crystal	system	functional	Ge-Si WBO (bond to leaving group)	charge of the central Ge in Knizia's intrinsic atomic orbital scheme [e]	IAO partial charge of the leaving silicon atom [e]	Ge-F Wiberg bond order (forming bond)
1st TS of Ge-Si scission in SiGe wet etching (etchant HF, water solvent, cluster model Ge(OH)2F-SiH3)	3 further explicit waters, etchant at 1 mol/L, associative path; at this point: Ge-F forms and 2 H transfers	ωB97M-V/SMD//B3LYP-D4	0.91	1.37	0.46	0.14